Compound; Symmetry; System; Method; Remark; Result
Cu₂ScAlO₄ (copper scandium aluminum oxide); C2/m; ε_[010] = -1%, uniaxial; PBEsol; doubtful; hole mass (harmonic mean over directions) 0.995 m_e
KCr₃Mn₄O₁₂ (potassium chromium manganese oxide); Im3̄; -; PBE+U; -; magnetic moment 1.15 μB/atom
intermetallic AuCuSn₂; R3̄; -; PET-MAD-S 1.6 (machine-learned potential); -; elastic constant C44 28.42 GPa
Ge4 S3 Sn4 Te9; P1; -; LDA; doubtful: the gap is so narrow that the bands may be inverted; hole mass (harmonic mean over directions) 0.642 m_e
ScYO₃ (scandium yttrium oxide); R3c; -; PBEsol; -; formation energy -3.63 eV/atom
Bi1 Sb1 Se1 Te2; -; two-dimensional structure, +1% equibiaxial in-plane strain; PBEsol; -; "mean distance to the nearest neighbour 2.971 Å; height between the outermost atoms 7.221 Å; shortest distance from Te to its first shell of neighbours 2.988 Å; longest distance from Te to its first shell of neighbours 3.226 Å"
Fe2Co2PtNi; Amm2; -1.2% biaxial strain in the (010) plane; PET-OMat-S (machine-learned potential); -; "energy relative to the unstrained cell 2.176 meV/atom; mean in-plane stress, positive in tension -2.641 GPa"
InAlSb2; P3m1; +2% uniaxial strain along [11-20]; r2SCAN; -; volume 32.6 Å³/atom